Calculated properties

Q: What does r2SCAN give for orthorhombic CePtGe in #38?
A: The crystallographic density Dx is 10.16 g/cm3, the E_hull (compound itself excluded from the hull) is 34 meV atom⁻¹, the cohesion energy is 5.64 eV atom⁻¹ and the DOS(EF) is 1.11 per eV per atom.

Q: What does PBE give for cubic NbRhSb in #216?
A: The crystallographic density Dx is 8.77 g/cm3, the E_hull (compound itself excluded from the hull) is 80 meV atom⁻¹, the cohesion energy is 5.47 eV atom⁻¹ and the DOS(EF) is 0.94 per eV per atom.

Q: What does r2SCAN give for tetragonal HfOCl2F in #131?
A: The crystallographic density Dx is 3.89 g/cm3, the E_hull (compound itself excluded from the hull) is 294 meV atom⁻¹ and the cohesion energy is 4.95 eV atom⁻¹.

Task: estimate the r2SCAN+U result for orthorhombic AcBiFe2O6 in #44.
Answer: crystallographic density Dx 8.36 g/cm3 and E_hull (compound itself excluded from the hull) 10 meV atom⁻¹